When a sheet of ordered MoSe0.5Te1.5 (P2/m) (1 ML) is calculated with rVV10 (remark: doubtful), the ionization potential (IP) is 4.94 eV.
When the La3NPSb (010) surface (P2_1/m) (film thickness 12.9 Å) is calculated with PBEsol, the ionization potential (IP) is 3.06 eV.
We ran PBEsol on a neutral missing Cu atom (v_Cu) in a sheet of CuF3 (supercell of 32 atoms) and found that its ionization potential (IP) is 9.50 eV.
When the TaGaO4 (110) surface (Pnc2) (film thickness 8.5 Å) is calculated with HSE06, the ionization potential (IP) is 9.46 eV.
We ran r2SCAN on the beta-Co2P2O7 (110) surface (film thickness 10.0 Å) and found that its ionization potential (IP) is 6.29 eV.
When the In2Te3 (0001) surface (R-3c) (film thickness 10.0 Å) is calculated with LDA, the ionization potential (IP) is 5.61 eV.
When the SnInI3 (110) surface (C2/m) (film thickness 8.6 Å) is calculated with HSE06, the ionization potential (IP) is 6.00 eV.
When the zinc-blende BeO (110) surface (film thickness 13.4 Å) is calculated with rMGGAC, the ionization potential (IP) is 7.68 eV.
When the Y2CN2O2 (11-20) surface (P-3m1) (film thickness 7.4 Å) is calculated with MVS, the ionization potential (IP) is 4.94 eV.
We ran MS-B86bl on a (001) film of Pb3S2Br2 (thickness: approx. 8 Å, indexing: ordered cell, substitution: I for outermost Br) and found that its ionization potential (IP) is 5.30 eV.
We ran LDA+SOC on the ordered LaP0.5As0.5 (11-20) surface (R-3m) (film thickness 8.5 Å) and found that its ionization potential (IP) is 3.67 eV.
When the (010) surface of YWN3 (C2/m) (3.6 Å film) is calculated with MS-PBEl, the ionization potential (IP) is 5.00 eV.
We ran sX-LDA on a (100) film of SrS3 (thickness ~13 Å, O replacing the outermost S atoms) (remark: doubtful: the cells may differ in a second way, such as a distortion that only some of them made, so their differences needn't come from the stated change) and found that its ionization potential (IP) is 5.31 eV.
We ran HSE06 on the (100) surface of SrMoO4 (Cmcm) (11.4 Å film) and found that its ionization potential (IP) is 8.46 eV.
We ran rSCAN on the (010) surface of Sc2Zr2O7 (C2/m) (4.4 Å film) and found that its ionization potential (IP) is 6.32 eV.
We ran PBEsol on the ThSrCl6 (10-10) surface (R-3) (film thickness 5.9 Å) and found that its ionization potential (IP) is 7.49 eV.
We ran vdW-DF2 on the (11-20) surface of Cd2HgO3 (R-3m) (5.1 Å film) and found that its ionization potential (IP) is 4.96 eV.
When a sheet of HfSnSSe3 (Pm) (3 layers) is calculated with r2SCAN+D3(BJ), the ionization potential (IP) is 6.22 eV.
When the RuSe2 (001) surface (Pa-3) (film thickness 6.0 Å) is calculated with HSE06@PBE, the ionization potential (IP) is 5.44 eV.
When the ordered Cd0.8Zn0.2S (010) surface (Imm2) (film thickness 10.2 Å) is calculated with HSE06, the ionization potential (IP) is 6.56 eV.
We ran PBEsol on the orthorhombic YLaO3 (100) surface (film thickness 9.1 Å) and found that its ionization potential (IP) is 5.23 eV.
When the PbCa2Br6 (10-11) surface (P-31m) (film thickness 9.0 Å) is calculated with r2SCAN, the ionization potential (IP) is 7.14 eV.
When the (100) surface of LaCoN3 (P-1) (8.1 Å film) is calculated with r2SCAN, the ionization potential (IP) is 2.86 eV.
We ran PBEsol+D3 on the Al2InP2As (10-10) surface (P6_3mc) (film thickness 3.5 Å) and found that its ionization potential (IP) is 5.12 eV.
When the (010) surface of BaVS3 (Cmc21) (5.7 Å film) is calculated with r2SCAN (remark: doubtful: this method may have relaxed the cell to another structure than the given one), the ionization potential (IP) is 3.94 eV.
We ran PBEsol on the (11-20) surface of Hf2TiSiC4 (P3m1) (6.8 Å film) and found that its ionization potential (IP) is 3.59 eV.
We ran r2SCAN+rVV10 on the (001) surface of FeSeS (P213) (5.5 Å film) and found that its ionization potential (IP) is 5.12 eV.
We ran r2SCAN+rVV10 on the (11-20) surface of SrNiH6 (R-3m) (4.7 Å film) and found that its ionization potential (IP) is 5.98 eV.
When a sheet of TiP2O6F2 (P-3m1) (1 ML) is calculated with HSE06+D3, the ionization potential (IP) is 9.08 eV.
When the ordered In0.8Ga0.2P (100) surface (I-4m2) (film thickness 6.1 Å) is calculated with HSEsol, the ionization potential (IP) is 5.62 eV.
When the Ba2SeH2 (10-11) surface (P-3m1) (film thickness 6.9 Å) is calculated with r2SCAN, the ionization potential (IP) is 3.72 eV.
We ran PBEsol on the Sc2Se3 (010) surface (P2_1/m) (film thickness 13.3 Å) and found that its ionization potential (IP) is 5.61 eV.